DFT results

1. BAl2P2As (P3m1, #156): PET-MAD-S 1.6+D3(BJ) (machine-learned potential) bulk elastic modulus 92 GPa